Computed values

1. rhombohedral CrTlS2 (space group #160): HSE06 theoretical smallest direct band-gap energy Eg,dir 2.00 eV